Computed values

Crystal, Case, Theory, Work function [eV]
platinum ditelluride, "slab model of the (101̄0) surface, ~14 Å thick", DFT-PBE, 4.86